Calculations on V_Hf (q = 0) in tetragonal GaZnTiHf (I-4m2) (32-atom host supercell) with AM05 yield an electronic DOS in a window of about ±0.4 eV centered on the Fermi energy of 0.792 states/eV per atom.